Calculated properties

With r2SCAN+rVV10 on rev-vdW-DF2 geometries, we obtain for an ordered monolayer of the thiol C11H24S (R-SH → RS* + ½ H2, R = undecyl) on pristine Rh(111) (5.36 molecules per square nanometre, with 1 in the computational cell) (remark: not checked against measurements) a grafting energy per molecule from the vapour onto the ungrafted surface (favourable when negative) of -2.83 eV and a work function Φ of the uncoated substrate of 5.25 eV.
Calculations on a pair made of Ge at the Si position and Mg at the Si position (Ge_Si–Mg_Si) in 4H-SiC (P63mc) (hk configuration on Si sites, total magnetic moment 3 μ_B for q = +1 and 2 μ_B for q = 0) with HSE06 (remark: the pair isn't bound at some charges; such energies were too low in their lab check) yield a vertical emission energy for radiative capture of an electron by the defect in charge state +1 of 2.49 eV, an E_abs for electron photoemission to the conduction band from q = 0 (vertical) of 3.09 eV and an E_opt (vertical), hole photoionization to the valence band from charge +1 of 0.65 eV.
Calculations on the surface step SiClN(C(CH3)(NCH3))(CH3)* → SiN(C(CH3)(NCH3))(CH3)* + Cl* on the Ni/Si-terminated NiSi(010) surface (axes b < a < c) with r2SCAN+rVV10//rev-vdW-DF2 (remark: the same calculation in rev-vdW-DF2 missed its lab check) yield a forward barrier Ea,fwd, referenced to the adsorbed reactant of 0.52 eV.
With r2SCAN on r2SCAN+rVV10 geometries, we obtain for a surface Co atom (bonded to 9 Co, and to Cl of the adsorbate; 0.2 Å above the adsorbate-free surface's top heavy atom; one of 3 alike) beside intact adsorbed AlCl3 on pristine Co(0001) (surface coverage 1.19 nm⁻²) (remark: at best metastable, as a reacted form is lower) an atoms-in-molecules (AIM) charge on Co in the ground state of 0.13 e, a final-state partial charge on Co from Bader analysis, including the charge of the core hole of 0.02 e, a ground-state μ_spin(Co) of 1.87 μ_B and an on-site spin magnetic moment μs of Co (XPS final state, with core hole) of 0.53 μ_B.
With r2SCAN+rVV10, we obtain for one Ar atom on free-standing graphene with a four-atom hole (one C and its three neighbours) (remark: r2SCAN+rVV10 missed its lab check on the few such cases measured; assumes that the spin changes freely) a permeation barrier height E(TS) − E(physisorbed) of 4.91 eV.
With r2SCAN with HSE06 band edges, we obtain for C at the Al position (C_Al) in ordered In0.25Al0.75As (P-43m) (ordered alloy, chemical potentials referenced to the elemental phases) (remark: not checked against measurements) an E_form (EF at midgap) of 5.69 eV and a thermodynamically stable charge state at EF = E_VBM + Eg/2 of 1 e.
With HSE06 at r2SCAN's lattice, we obtain for a pair made of C at the O position and Y at the Zr position (C_O–Y_Zr) in monoclinic ZrO2 (P21/c) (q = +2, 3-coordinate O site, point group C1) an average C–O bond length over 2 bonds to the defect C of 1.379 Å.
With ωB97M-V/SMD//B3LYP-D4, we obtain for the reaction in which water, assisted by HF, cleaves the B–F bond of [BF3-F]⁻ in aqueous solution (microsolvated by 3 additional H2O, c(etchant) = 1 mol/L, direct path without an adduct) (remark: this method missed its lab check) an electronic energy of the pre-reaction complex with respect to the separated reactants of -27.9 kJ/mol, an electronic energy of the transition state in which B-O forms, B-F breaks and 3 H are transferred, measured from the separated reactants of 96.7 kJ/mol and an Eel(product complex) − Eel(separated reactants) of -4.7 kJ/mol.
With DD-PBE0 on HSE06 geometries, we obtain for a pair made of N at the O position and W at the Hf position (N_O–W_Hf) in ordered Hf0.5Zr0.5O2 (Pc) (polar orthorhombic phase, Hf and Zr in alternate (001) planes, charge -1, spin 1, on the O site with 2 Hf and 2 Zr at a mean 2.19 Å, about C1 symmetry, nucleus: Zr with 6 O at 2.07 to 2.27 Å and 1 N at 2.09 Å, 3.4 Å from the atom with the most spin) a Voronoi atomic spin population ρ of 0.013 electrons.
Calculations on SiHCl3 adsorbed on Si-terminated tetragonal MoSi2(112) precovered with 19.4 Mo per nm² (1.24 nm² cell) with optB88-vdW//rev-vdW-DF2 (remark: the same calculation in rev-vdW-DF2 missed its lab check on clean surfaces; an adsorbed state may be short-lived; it may split as it lands) yield a chemisorption or physisorption energy (negative if bound) of -1.22 eV.
With PBE0-D3(BJ) on r2SCAN+rVV10 geometries, we obtain for the reaction Hf-O + H2 → Hf-H + H-O of one molecule with one Hf-O bond in amorphous Hf2Si2O5N2 (mean over 3 typical bonds) (remark: barely checked against measurements; a learned potential made the glass; probably about 0.2 eV too low, to judge by coupled cluster on molecules; the search is unsure in glasses with a metal; at some sites the attacked bond doesn't fully break) a TS energy (relative to the isolated molecule and bare glass) of 1.94 eV.
Calculations on Ti/Ag(111) (single adatom, B step, triangular microfacet) with transition-state theory on PBEsol with r2SCAN+rVV10's prefactor (remark: the same calculation in r2SCAN+rVV10 missed its lab check on barriers; the adatom is metastable, as it's lower once it enters or rearranges the surface; the prefactor is assumed, and may be tenfold off; only a scale, as the barrier is under 3 kT) yield a per-path rate constant for interlayer exchange down the step at 25 °C of 4e+11 s⁻¹, a per-path rate constant for interlayer exchange down the step at 100 °C of 5.3e+11 s⁻¹, a per-path rate constant for interlayer exchange down the step at 250 °C of 7.3e+11 s⁻¹ and a per-path rate constant for interlayer exchange down the step at 400 °C of 8.7e+11 s⁻¹.
Calculations on the elementary step SiH3CH3* → SiH2CH3* + H* on NiSi2(111) (Si termination) with CH3 pre-adsorbed at 5.2 per nm² (cell cross-section 1.15 nm^2) with harmonic transition-state theory on rev-vdW-DF2 (remark: this method missed its lab check on clean surfaces' barriers) yield a log10(k1/s⁻¹), forward step, T = 200 °C of 2.8, a log10(k1/s⁻¹), forward step, T = 300 °C of 4.3, a log10(k1/s⁻¹), forward step, T = 400 °C of 5.4, a log10 of the backward rate constant in site⁻¹ s⁻¹ at 300 °C and unit coverages of 1.9 and a log10 of the unblocked reaction probability per gas-surface encounter at 300 °C (no blocking by the layer) of -8.5.
Calculations on gaseous NbCl5(thf) (name: pentachloro(tetrahydrofuran)niobium) with G0W0@ωB97X-D3(BJ)//ωB97X-D3(BJ) (remark: not checked against measurements) yield a binding energy of occupied level 13, counted from the highest, with levels of like energy grouped of 13.6 eV, a binding energy of occupied level 14, counted from the highest, with levels of like energy grouped of 13.8 eV, a binding energy of occupied level 15, counted from the highest, with levels of like energy grouped of 13.8 eV, a binding energy of occupied level 16, counted from the highest, with levels of like energy grouped of 14.5 eV, a binding energy of occupied level 17, counted from the highest, with levels of like energy grouped of 15.3 eV and a binding energy of occupied level 18, counted from the highest, with levels of like energy grouped of 16.0 eV.
Calculations on an O atom (bonded to 2 In and 1 Zn; 3.62 Å from the defect) at an O vacancy (charge 0; the missing O was bonded to 1 In and 2 Zn; nearest metals Zn at 1.6 Å, Zn at 1.6 Å, In at 2.1 Å, Zn at 2.8 Å and In at 3.0 Å) in a-In–Ga–Zn–O with cation ratio In:Ga:Zn = 1:1:2 with HSE06 on r2SCAN geometries (remark: such values missed their lab check; a learned potential made the glass) yield a ¹⁷O quadrupole coupling constant (C_Q) of 3.75 MHz.
With r²SCAN, we obtain for a pair made of W at the In position and an O interstitial (W_In–O_i) in ZnGaInO4 (P2/m) (ordered-cation cell, In site, coordination number 6 (O), d_avg = 2.19 Å, M = 0 μB (q = +3), M = 1 μB (q = +2), metastable at q = +2) (remark: one charge is never the lowest (negative U); this method missed its lab check) a (2+/3+) defect level above the top of the valence band of 1.37 eV and a (2+/3+) defect level below the bottom of the conduction band of 0.42 eV.